CSL Σ=3 asymmetric tilt boundary in fcc Ir, with (771) of one grain facing (113) of the other and a common [1-10] tilt axis by DFT (r2SCAN) -> closest Ir-Ir approach 2.60 angstrom